Simulation summary

r2SCAN gives LaRh2Al5 [Immm, no. 71] a calculated density of 5.45 g/cm3, an E_compound − E_competing phases of 40 meV per atom, a cohesive energy of 4.93 eV/atom and a density of states at the Fermi level of 0.42 per eV per atom.
r2SCAN predicts that FeNi4AsTe2 [Pc] has a calculated density of 7.34 g/cm3, an E_compound − E_competing phases of 69 meV per atom, a cohesive energy of 3.98 eV/atom and a density of states at the Fermi level of 0.58 per eV per atom.
r2SCAN+U predicts that MgFeSiO4 olivine has a calculated density of 3.81 g/cm3 and an E_compound − E_competing phases of 0 meV per atom.
r2SCAN gives Ca2LuY2Co5C5 [P42/mmc, no. 131] a calculated density of 5.65 g/cm3, a cohesive energy of 5.43 eV/atom and a density of states at the Fermi level of 0.456 per eV per atom.
r2SCAN+rVV10 predicts that Rh2ZrS5 [C2/m, no. 12] has a calculated density of 5.08 g/cm3, an E_compound − E_competing phases of 54 meV per atom and a cohesive energy of 5.15 eV/atom.
PBEsol predicts that ScVN2 [I41/amd, no. 141] has a calculated density of 5.32 g/cm3, an E_compound − E_competing phases of 157 meV per atom and a density of states at the Fermi level of 0.54 per eV per atom.
r2SCAN predicts that Cr2SnGe [P21/m] has a calculated density of 6.90 g/cm3, an E_compound − E_competing phases of 80 meV per atom, a cohesive energy of 3.46 eV/atom and a density of states at the Fermi level of 0.35 per eV per atom.
r2SCAN predicts that BaZnPtTe3 [Pmn21] has a calculated density of 7.20 g/cm3, an E_compound − E_competing phases of 139 meV per atom and a cohesive energy of 3.57 eV/atom.
As measured, RbCl (Fm-3m) has a cohesive energy of 152.9 kcal/mol (298 K). As measured, RbCl (cubic, Fm-3m) has a density of 2.797 g/cm³ (single crystal, 300 K). r2SCAN gives B1 rubidium chloride (spin-paired calculation) a calculated density of 2.78 g/cm3 and a cohesive energy of 3.25 eV/atom.
r2SCAN gives Nb6Si [R-3m] a calculated density of 8.03 g/cm3, an E_compound − E_competing phases of 136 meV per atom, a cohesive energy of 6.33 eV/atom and a density of states at the Fermi level of 0.59 per eV per atom.
r2SCAN+rVV10 gives Bi4Te5 [P-3m1] a calculated density of 7.76 g/cm3, an E_compound − E_competing phases of 0 meV per atom, a cohesive energy of 2.77 eV/atom and a density of states at the Fermi level of 0.02 per eV per atom.
r2SCAN predicts that FeGa2Ge [P42nm, no. 102] has a calculated density of 7.17 g/cm3, an E_compound − E_competing phases of 106 meV per atom and a cohesive energy of 3.53 eV/atom.